The (0001) facet of hcp Hf [P6₃/mmc] (10.0 Å film) was studied in rSCAN, where its work function φ equals 4.57 eV. Measurements on Hf (P63/mmc) find a work function of 3.53 eV (thermal work function, thermionic).
The (010) facet of Nb₂Ni₂GeSi [Pmc2₁] (14.2 Å film) was studied in OFR2, where its work function φ equals 4.08 eV.